Simulation summary

compound & space group & case & theory & remark & result \\
\hline
tungsten iron boride W₄FeB₄ & C2/m & - & r²SCAN & the magnetic order is undecided & magnetic moment per atom 0.17 μB/atom \\
CsTaBr6 & R-3 & (14-50) surface & r2SCAN+rVV10 & - & surface energy γ 0.16 J m⁻² \\
LiMoO2 & P-1 & - & r2SCAN's bands fitted to HSE06's (with spin-orbit coupling) & - & HSE06+SOC band gap of the bands used 1.66 eV \\
Nb₆NiIn intermetallic & Pm3̄ & - & r²SCAN & - & largest site-resolved magnetic moment 0.50 Bohr magnetons; magnetization 0.15 T; absolute spin polarisation at the Fermi level 2 % \\
magnesium lead nitride Mg₂PbN & R3̄m & - & r²SCAN & - & formation enthalpy -0.56 eV/atom \\
Nd₂B₃C₂ & Cmmm & - & r²SCAN & - & ρ 6.12 g/cm³; formation energy ΔEcp relative to the most competing phases 17 meV atom⁻¹; D(EF) 0.32 per eV per atom \\
Ag₃BO₃-I & R32 & - & HSE06 & - & magnetic moment per atom 0.00 μB/atom \\
CsGaSi7Te12 & R3 & - & HSE06 & - & formation enthalpy -0.26 eV/atom \\
Fe₃Zn intermetallic & Pm3̄m & - & r²SCAN & - & computed electronic band gap 0.00 eV \\
grumiplucite (Bi₂HgS₄) & - & - & DD-r2SCANH with spin-orbit coupling & - & lowest direct band-to-band transition energy minus band gap in DD-r2SCANH 0.00 eV \\
Li₅Zn₂Ni₃In₅O₁₅ & Imm2 & - & r²SCAN & - & V/N 10.2 Å³/atom \\
yttrium rhodium silicide YRhSi₂ & Cmcm & - & r2SCAN+rVV10 & - & transport spin polarisation Pt (negative for minority spin) 0.00 %; vF (rms) 6.57 10⁵ m/s; lowest plasma frequency ωp along any direction 2.95 eV; ρλ product 13.0 10⁻¹⁶ Ω m²; (ρλ)_min (best transport axis) 8.6 10⁻¹⁶ Ω m²; resistivity times electron mean free path along the axis where the product is largest 34.2 10⁻¹⁶ Ω m² \\